Relaxed structures from a DFT study of interstitial Fe at the 90° Shockley partial in Ge (Fd-3m)

They can include metastable forms and reference structures, such as a clean host or a free molecule. Learned potentials proposed many of the starting structures, and made any amorphous part.

The defect in the dipole's cell (FeGe576, charge +1, net moment 3 μB), relaxed in r2SCAN:
577
Lattice="19.6782 -19.7375 0.0104 21.9969 19.7375 -0.0297 0 0 16.0607" pbc="T T T"
Ge 20.517 -16.855 0.019
Ge 22.796 -16.016 0.016
Ge 15.743 -13.564 0.016
Ge 22.702 -13.558 0.011
Ge 18.062 -12.734 0.014
Ge 24.979 -12.691 0.007
Ge 11.011 -10.289 0.016
Ge 18.024 -10.267 0.01
Ge 24.95 -10.25 0.004
Ge 20.347 -9.448 0.007
Ge 20.375 -6.986 0.008
Ge 27.269 -6.993 -0.004
Ge 15.733 -6.157 0.002
Ge 22.7 -6.163 0.004
Ge 29.576 -6.194 0.018
Ge 8.611 -6.141 0.009
Ge 15.833 -3.687 0.003
Ge 22.802 -3.702 0.005
Ge 29.609 -3.748 0.028
Ge 3.83 -2.876 0.021
Ge 18.205 -2.878 0.003
Ge 25.134 -2.879 -0.003
Ge 18.518 -0.425 0.01
Ge 1.132 0.415 0.031
Ge 20.851 0.418 -0.009
Ge 35.527 2.802 0.006
Ge 7.675 2.919 -0.005
Ge 21.142 2.871 0.004
Ge 14.357 3.021 0.016
Ge 23.487 3.704 0.006
Ge 37.829 3.708 -0.013
Ge 16.659 3.767 0.004
Ge 30.646 6.102 0.027
Ge 16.72 6.203 0.006
Ge 23.605 6.165 -0.001
Ge 32.992 6.942 -0.003
Ge 19.025 7.008 -0.001
Ge 25.947 6.978 0.003
Ge 25.978 9.447 -0.001
Ge 12.159 9.458 -0.013
Ge 19.046 9.456 0.001
Ge 14.458 10.255 0.023
Ge 21.349 10.283 -0.007
Ge 28.31 10.265 0.014
Ge 21.315 12.739 -0.009
Ge 28.288 12.743 -0.004
Ge 16.72 13.506 -0.016
Ge 23.619 13.565 -0.011
Ge 23.524 16.025 -0.013
Ge 18.898 16.831 -0.017
Ge 3.498 -0.413 0.081
Ge 7.951 0.451 0.071
Ge 30.61 3.606 0.061
Ge 14.433 12.687 0.058
Ge 31.92 -2.987 0.154
Ge 13.925 0.644 0.275
Ge 32.483 -0.646 0.69
Ge 11.605 0.651 1.304
Ge 34.794 -0.635 1.723
Ge 11.043 3.003 1.841
Ge 12.198 -6.079 1.943
Ge 12.234 -3.574 1.875
Ge 24.335 0.406 1.939
Ge 8.719 7.068 1.937
Ge 17.047 -16.855 2.018
Ge 19.342 -16.013 2.02
Ge 19.24 -13.556 2.018
Ge 26.128 -13.526 1.999
Ge 14.509 -12.791 2.018
Ge 21.542 -12.73 2.015
Ge 14.505 -10.294 2.011
Ge 21.506 -10.273 2.011
Ge 28.378 -10.248 1.983
Ge 16.844 -9.46 2.019
Ge 30.691 -9.495 2.002
Ge 9.837 -9.432 2.025
Ge 23.809 -9.438 2.012
Ge 30.683 -7.076 2.01
Ge 16.876 -6.98 2.022
Ge 23.834 -6.987 2.011
Ge 9.845 -6.922 2.011
Ge 19.222 -6.168 2.018
Ge 26.144 -6.17 2.004
Ge 5.034 -3.686 2.034
Ge 19.326 -3.701 2.021
Ge 26.234 -3.716 2.007
Ge 35.221 -3.024 2.008
Ge 21.675 -2.875 2.01
Ge 28.547 -2.914 2.043
Ge 7.356 -2.825 2.043
Ge 14.678 -2.814 1.988
Ge 28.803 -0.452 1.963
Ge 21.963 -0.42 1.991
Ge 17.49 0.426 2.04
Ge 39.37 0.419 1.986
Ge 4.271 2.887 2.015
Ge 17.715 2.882 2.017
Ge 24.652 2.859 1.995
Ge 34.162 3.534 1.991
Ge 27.048 3.648 1.992
Ge 20.036 3.707 2.013
Ge 6.514 3.77 1.98
Ge 13.271 3.9 1.997
Ge 27.124 6.129 1.998
Ge 34.165 6.056 1.991
Ge 20.144 6.164 2.007
Ge 13.299 6.305 2.011
Ge 29.484 6.93 2.049
Ge 15.608 7.037 2.014
Ge 22.464 6.996 2.006
Ge 29.505 9.433 2.017
Ge 15.61 9.464 2.026
Ge 22.497 9.458 2.005
Ge 17.902 10.281 2.008
Ge 24.818 10.282 2.004
Ge 17.865 12.724 2.006
Ge 24.794 12.749 2
Ge 20.152 13.555 2
Ge 27.114 13.583 2.004
Ge 20.053 16.005 1.991
Ge 22.331 16.847 1.992
Ge 22.019 19.309 2.001
Ge 32.969 -6.282 2.103
Ge 15.177 -0.383 2.086
Ge 4.672 0.435 2.088
Ge 31.706 2.76 2.125
Ge 32.955 -3.858 2.163
Ge 7.086 -0.354 2.196
Ge 31.096 0.352 2.419
Ge 11.74 -0.355 3.607
Ge 35.761 0.349 3.823
Ge 11.13 -2.763 3.91
Ge 38.176 -0.441 3.934
Ge 27.659 0.38 3.94
Ge 9.889 3.855 3.862
Ge 9.874 6.278 3.921
Ge 20.518 -16.85 4.026
Ge 22.796 -16.008 4.029
Ge 15.733 -13.582 4.018
Ge 22.695 -13.558 4.022
Ge 18.053 -12.748 4.022
Ge 24.982 -12.727 4.016
Ge 11.007 -10.298 4.025
Ge 18.025 -10.281 4.02
Ge 24.941 -10.283 4.015
Ge 20.347 -9.458 4.019
Ge 27.233 -9.465 3.998
Ge 13.336 -9.425 4.008
Ge 20.377 -6.997 4.019
Ge 27.234 -7.038 4.01
Ge 13.352 -6.92 3.985
Ge 29.544 -6.308 4.013
Ge 22.697 -6.166 4.017
Ge 8.682 -6.053 4.03
Ge 15.715 -6.128 4.027
Ge 29.569 -3.903 4.027
Ge 36.335 -3.775 4.041
Ge 22.799 -3.709 4.013
Ge 15.788 -3.646 4.034
Ge 8.671 -3.531 4.023
Ge 3.8 -2.886 4.031
Ge 18.183 -2.862 4.03
Ge 25.121 -2.886 4.009
Ge 3.478 -0.422 4.036
Ge 25.345 -0.429 3.985
Ge 1.152 0.425 4.009
Ge 20.871 0.417 4.034
Ge 28.157 2.811 4.038
Ge 35.492 2.821 3.962
Ge 14.291 2.91 3.981
Ge 21.162 2.872 4.015
Ge 7.625 3.018 4.014
Ge 16.602 3.714 4.018
Ge 23.512 3.7 4.004
Ge 37.813 3.687 3.985
Ge 16.697 6.167 4.02
Ge 23.619 6.167 4.007
Ge 32.996 6.93 4.005
Ge 19.006 6.986 4.012
Ge 25.964 6.982 4.003
Ge 12.161 7.073 4.015
Ge 19.034 9.437 4.011
Ge 12.153 9.491 4.022
Ge 26 9.462 4.004
Ge 14.465 10.247 4.042
Ge 21.337 10.271 4.012
Ge 28.338 10.299 4.015
Ge 21.305 12.728 4.008
Ge 28.337 12.796 4.006
Ge 16.718 13.521 4.024
Ge 23.607 13.554 4.005
Ge 23.504 16.011 3.998
Ge 18.902 16.845 3.998
Ge 18.498 -0.409 4.087
Ge 14.034 0.448 4.063
Ge 30.644 6.081 4.084
Ge 14.447 12.669 4.077
Ge 31.798 -3.005 4.184
Ge 30.6 3.576 4.159
Ge 8.051 0.629 4.3
Ge 31.233 -0.654 4.722
Ge 10.36 0.641 5.342
Ge 28.913 -0.648 5.75
Ge 34.887 -0.461 5.943
Ge 39.355 0.409 5.937
Ge 10.922 2.983 5.871
Ge 17.03 -16.865 6.023
Ge 19.331 -16.026 6.033
Ge 19.231 -13.566 6.031
Ge 26.126 -13.51 6.038
Ge 14.559 -12.735 6.024
Ge 21.535 -12.74 6.031
Ge 14.531 -10.257 6.012
Ge 21.496 -10.283 6.029
Ge 28.385 -10.258 6
Ge 23.799 -9.457 6.022
Ge 30.684 -9.462 6.037
Ge 9.836 -9.438 6.033
Ge 16.865 -9.443 6.024
Ge 16.893 -6.974 6.022
Ge 23.816 -7.01 6.025
Ge 30.678 -7.041 6.045
Ge 9.844 -6.933 6.033
Ge 19.235 -6.165 6.024
Ge 26.122 -6.206 6.018
Ge 12.193 -6.087 6.009
Ge 26.179 -3.77 6.021
Ge 5.016 -3.709 6.028
Ge 19.341 -3.704 6.024
Ge 12.221 -3.584 5.984
Ge 28.482 -3.025 6.008
Ge 21.688 -2.874 6.023
Ge 35.168 -2.928 6.025
Ge 7.318 -2.822 6.019
Ge 21.982 -0.421 6.034
Ge 24.316 0.422 6.014
Ge 4.274 2.9 6.026
Ge 17.7 2.875 6.027
Ge 24.631 2.875 6.023
Ge 13.232 3.744 5.998
Ge 20.031 3.7 6.017
Ge 27.004 3.688 6.021
Ge 34.301 3.673 5.993
Ge 6.523 3.794 6.041
Ge 34.236 6.149 6.004
Ge 13.267 6.189 6.006
Ge 20.139 6.161 6.019
Ge 27.109 6.157 6.022
Ge 8.734 7.047 5.956
Ge 15.573 6.991 6.029
Ge 22.463 6.985 6.014
Ge 15.593 9.431 6.046
Ge 22.496 9.447 6.015
Ge 29.497 9.456 6.03
Ge 17.894 10.248 6.02
Ge 24.817 10.268 6.012
Ge 17.869 12.69 6.016
Ge 24.788 12.735 6.009
Ge 20.148 13.554 6.013
Ge 27.106 13.563 6.012
Ge 20.06 16.012 6.008
Ge 22.341 16.851 6.007
Ge 22.042 19.318 5.98
Ge 32.976 -6.266 6.09
Ge 32.949 -3.843 6.146
Ge 14.633 -2.812 6.067
Ge 6.805 -0.384 6.129
Ge 4.502 0.433 6.067
Ge 17.318 0.431 6.095
Ge 31.986 2.795 6.147
Ge 29.462 6.968 6.052
Ge 14.892 -0.344 6.203
Ge 32.611 0.385 6.435
Ge 10.229 -0.388 7.62
Ge 10.852 -2.801 7.916
Ge 27.942 0.338 7.851
Ge 36.047 0.352 7.916
Ge 35.568 2.791 7.946
Ge 9.89 3.843 7.911
Ge 20.514 -16.855 8.041
Ge 22.793 -16.016 8.042
Ge 15.747 -13.556 8.035
Ge 22.7 -13.558 8.038
Ge 18.066 -12.731 8.041
Ge 24.978 -12.692 8.036
Ge 11.011 -10.288 8.041
Ge 18.027 -10.264 8.038
Ge 24.95 -10.25 8.033
Ge 13.35 -9.448 8.021
Ge 20.349 -9.447 8.037
Ge 27.251 -9.433 8.009
Ge 13.379 -6.96 8
Ge 20.376 -6.984 8.038
Ge 27.269 -6.993 8.025
Ge 15.734 -6.156 8.031
Ge 22.701 -6.163 8.034
Ge 29.576 -6.194 8.048
Ge 8.611 -6.142 8.038
Ge 36.324 -3.795 8.009
Ge 8.529 -3.665 8.028
Ge 15.833 -3.686 8.032
Ge 22.803 -3.701 8.035
Ge 18.206 -2.877 8.032
Ge 25.135 -2.88 8.026
Ge 18.517 -0.425 8.039
Ge 25.515 -0.435 7.958
Ge 38.356 -0.442 7.982
Ge 20.851 0.418 8.018
Ge 28.207 2.805 7.983
Ge 7.674 2.919 8.024
Ge 21.141 2.871 8.029
Ge 14.357 3.021 8.047
Ge 23.485 3.704 8.024
Ge 37.853 3.715 8.02
Ge 16.659 3.767 8.033
Ge 30.65 6.091 8.043
Ge 16.72 6.203 8.036
Ge 23.603 6.165 8.028
Ge 9.866 6.264 7.965
Ge 32.994 6.944 8.002
Ge 12.165 7.038 8.009
Ge 19.025 7.008 8.029
Ge 25.944 6.978 8.027
Ge 25.978 9.447 8.027
Ge 12.159 9.458 8.017
Ge 19.046 9.456 8.031
Ge 21.349 10.282 8.023
Ge 28.311 10.261 8.039
Ge 21.315 12.739 8.02
Ge 28.289 12.741 8.026
Ge 16.72 13.507 8.015
Ge 23.619 13.565 8.018
Ge 23.525 16.025 8.016
Ge 18.899 16.828 8.014
Ge 29.608 -3.748 8.056
Ge 3.83 -2.876 8.05
Ge 3.498 -0.413 8.111
Ge 1.132 0.415 8.059
Ge 7.951 0.451 8.101
Ge 30.62 3.592 8.084
Ge 14.458 10.256 8.053
Ge 14.433 12.688 8.087
Ge 31.916 -2.98 8.188
Ge 13.924 0.643 8.305
Ge 32.473 -0.633 8.718
Ge 11.605 0.651 9.334
Ge 34.785 -0.631 9.75
Ge 12.233 -3.575 9.905
Ge 11.043 3.003 9.871
Ge 17.065 -16.856 10.047
Ge 19.245 -13.555 10.046
Ge 26.127 -13.525 10.029
Ge 21.546 -12.728 10.044
Ge 14.516 -10.275 10.039
Ge 21.507 -10.271 10.041
Ge 28.378 -10.248 10.013
Ge 16.854 -9.45 10.049
Ge 30.691 -9.494 10.032
Ge 9.832 -9.434 10.046
Ge 23.81 -9.438 10.042
Ge 30.683 -7.076 10.04
Ge 23.834 -6.987 10.041
Ge 9.844 -6.922 10.042
Ge 19.225 -6.165 10.047
Ge 26.145 -6.171 10.034
Ge 12.198 -6.081 9.973
Ge 26.233 -3.718 10.037
Ge 35.221 -3.02 10.037
Ge 21.674 -2.875 10.039
Ge 14.678 -2.815 10.018
Ge 28.802 -0.457 9.99
Ge 21.959 -0.42 10.02
Ge 24.331 0.403 9.965
Ge 39.374 0.417 10.015
Ge 4.269 2.887 10.044
Ge 17.715 2.882 10.046
Ge 24.633 2.857 10.019
Ge 34.326 3.559 9.97
Ge 20.036 3.707 10.041
Ge 27.021 3.653 9.99
Ge 6.512 3.77 10.009
Ge 13.272 3.9 10.027
Ge 27.116 6.133 10.025
Ge 34.217 6.093 9.982
Ge 20.143 6.164 10.037
Ge 13.299 6.304 10.041
Ge 15.608 7.036 10.044
Ge 22.462 6.996 10.034
Ge 8.718 7.069 9.967
Ge 29.502 9.429 10.046
Ge 22.497 9.458 10.034
Ge 17.903 10.281 10.038
Ge 24.818 10.282 10.032
Ge 17.865 12.725 10.036
Ge 24.794 12.749 10.03
Ge 20.153 13.553 10.03
Ge 27.114 13.582 10.033
Ge 20.055 16.003 10.021
Ge 22.333 16.846 10.022
Ge 22.023 19.309 10.031
Ge 19.356 -16.011 10.051
Ge 14.553 -12.764 10.053
Ge 16.88 -6.973 10.052
Ge 32.97 -6.281 10.133
Ge 5.035 -3.686 10.064
Ge 19.326 -3.699 10.051
Ge 28.547 -2.919 10.074
Ge 7.356 -2.825 10.073
Ge 15.176 -0.383 10.116
Ge 4.672 0.436 10.118
Ge 17.49 0.425 10.069
Ge 29.48 6.921 10.057
Ge 15.611 9.463 10.056
Ge 32.955 -3.857 10.192
Ge 7.086 -0.354 10.226
Ge 31.668 2.762 10.186
Ge 31.092 0.349 10.471
Ge 11.74 -0.355 11.637
Ge 35.767 0.332 11.849
Ge 11.13 -2.763 11.94
Ge 9.888 3.855 11.892
Fe 32.9 4.194 11.874
Ge 24.982 -12.726 12.047
Ge 24.941 -10.283 12.046
Ge 27.233 -9.466 12.028
Ge 13.335 -9.432 12.039
Ge 20.377 -6.996 12.049
Ge 27.233 -7.039 12.04
Ge 13.347 -6.923 12.016
Ge 29.544 -6.31 12.044
Ge 22.696 -6.169 12.048
Ge 22.793 -3.714 12.044
Ge 25.114 -2.896 12.04
Ge 25.323 -0.443 12.015
Ge 38.185 -0.443 11.964
Ge 27.64 0.34 11.969
Ge 1.153 0.425 12.04
Ge 35.577 2.806 11.991
Ge 14.292 2.91 12.012
Ge 21.157 2.871 12.045
Ge 7.623 3.018 12.044
Ge 16.604 3.713 12.049
Ge 23.505 3.701 12.034
Ge 37.872 3.705 12.028
Ge 23.615 6.167 12.037
Ge 9.874 6.279 11.951
Ge 33.009 6.903 12.029
Ge 19.006 6.985 12.043
Ge 25.96 6.984 12.032
Ge 12.161 7.073 12.045
Ge 19.035 9.436 12.041
Ge 25.998 9.463 12.034
Ge 21.338 10.271 12.042
Ge 28.336 10.299 12.044
Ge 21.306 12.727 12.038
Ge 28.336 12.796 12.035
Ge 23.607 13.554 12.035
Ge 23.505 16.011 12.029
Ge 18.905 16.842 12.027
Ge 20.522 -16.85 12.06
Ge 22.799 -16.008 12.061
Ge 15.753 -13.57 12.056
Ge 22.696 -13.558 12.053
Ge 18.071 -12.74 12.055
Ge 10.993 -10.293 12.054
Ge 18.03 -10.275 12.051
Ge 20.351 -9.457 12.05
Ge 8.681 -6.053 12.06
Ge 15.713 -6.131 12.057
Ge 29.569 -3.905 12.059
Ge 36.336 -3.772 12.071
Ge 15.786 -3.648 12.065
Ge 8.671 -3.531 12.053
Ge 3.801 -2.887 12.061
Ge 18.181 -2.863 12.06
Ge 3.479 -0.423 12.066
Ge 18.497 -0.41 12.117
Ge 14.034 0.448 12.094
Ge 20.869 0.416 12.064
Ge 28.034 2.777 12.057
Ge 30.597 6.064 12.116
Ge 16.697 6.167 12.051
Ge 12.153 9.491 12.052
Ge 14.466 10.246 12.071
Ge 14.449 12.667 12.106
Ge 16.719 13.522 12.054
Ge 31.799 -3.012 12.216
Ge 8.05 0.629 12.33
Ge 30.447 3.545 12.26
Ge 31.228 -0.664 12.761
Ge 10.36 0.642 13.372
Ge 28.909 -0.649 13.789
Ge 10.922 2.983 13.9
Ge 14.529 -10.257 14.046
Ge 28.386 -10.258 14.031
Ge 26.122 -6.207 14.049
Ge 12.193 -6.087 14.041
Ge 12.221 -3.584 14.015
Ge 28.481 -3.028 14.041
Ge 7.318 -2.821 14.05
Ge 34.895 -0.457 13.978
Ge 24.31 0.419 14.048
Ge 39.357 0.408 13.97
Ge 13.232 3.744 14.028
Ge 34.329 3.66 14.026
Ge 13.267 6.189 14.037
Ge 8.734 7.048 13.986
Ge 22.464 6.985 14.047
Ge 22.496 9.447 14.046
Ge 24.818 10.268 14.045
Ge 17.869 12.69 14.046
Ge 24.788 12.735 14.04
Ge 20.148 13.554 14.044
Ge 27.106 13.563 14.042
Ge 20.061 16.012 14.039
Ge 22.342 16.851 14.038
Ge 22.044 19.317 14.011
Ge 17.046 -16.866 14.072
Ge 19.342 -16.025 14.071
Ge 19.236 -13.566 14.068
Ge 26.126 -13.509 14.069
Ge 14.575 -12.735 14.058
Ge 21.538 -12.739 14.064
Ge 21.497 -10.283 14.061
Ge 23.8 -9.457 14.053
Ge 30.685 -9.462 14.068
Ge 9.832 -9.44 14.072
Ge 16.865 -9.444 14.056
Ge 16.891 -6.974 14.053
Ge 23.816 -7.01 14.056
Ge 30.679 -7.041 14.076
Ge 9.845 -6.932 14.063
Ge 32.978 -6.27 14.12
Ge 19.234 -6.166 14.055
Ge 26.178 -3.771 14.052
Ge 5.017 -3.709 14.058
Ge 19.339 -3.705 14.055
Ge 21.686 -2.875 14.054
Ge 35.171 -2.926 14.056
Ge 14.633 -2.812 14.098
Ge 21.977 -0.423 14.066
Ge 4.502 0.433 14.098
Ge 17.318 0.431 14.127
Ge 4.275 2.9 14.059
Ge 17.701 2.875 14.059
Ge 24.612 2.873 14.058
Ge 20.032 3.699 14.05
Ge 26.979 3.692 14.073
Ge 6.524 3.794 14.073
Ge 20.14 6.161 14.05
Ge 27.105 6.161 14.05
Ge 34.246 6.153 14.058
Ge 15.573 6.991 14.059
Ge 29.461 6.976 14.103
Ge 15.593 9.431 14.076
Ge 29.492 9.463 14.063
Ge 17.894 10.248 14.05
Ge 32.954 -3.848 14.175
Ge 6.805 -0.383 14.159
Ge 14.893 -0.344 14.233
Ge 31.949 2.773 14.186
Ge 32.614 0.372 14.468
Ge 10.23 -0.388 15.65
Ge 10.852 -2.8 15.947
Ge 27.939 0.341 15.886
Ge 9.891 3.843 15.941
Ge 27.251 -9.433 16.04
Ge 13.378 -6.961 16.031
Ge 36.325 -3.797 16.04
Ge 25.513 -0.435 15.991
Ge 38.351 -0.439 16.013
Ge 36.045 0.368 15.953
Ge 28.203 2.808 16.021
Ge 9.866 6.264 15.996
Ge 12.165 7.038 16.039
Ge 13.348 -9.45 16.056
Ge 8.529 -3.665 16.058
